First-principles data

Calculations on a C atom (in C2F3O2; bonded to 3 F and C) of reacted CF3COOH (split into C2F3O2 (on Hf) and H (on O)) on clean (-111) face of HfO2 in the monoclinic phase (areal coverage of 0.76 per square nanometer) with HSE06 ΔSCF on r²SCAN+rVV10 geometries (remark: not checked against measurements; other products may be lower) yield a C 1s binding energy shift relative to C bonded to 3 F and C in gas-phase CF3COOH of -1.57 eV.

With PBEsol ΔSCF on r²SCAN+rVV10 geometries, we obtain for a C atom (in C8H17N2Ni; bonded to 2 N and C) of the adsorbed product of the step O-H* + Ni(iPr-amd)2 → O-Ni(iPr-amd)* + HiPr-amd (iPr-amd = N,N'-diisopropylacetamidinato) on α-cristobalite SiO2 (101) with silanol number αOH = 4.9 nm⁻² (single silanols) (areal coverage of 0.61 per square nanometer) (remark: not checked against measurements; the product may have lower forms; less sure, as electrons probably drifted into a level that the hole pulls down) a carbon 1s core-electron binding energy shift (ΔCEBE) from C bonded to 4 H in gaseous CH4 of 1.49 eV.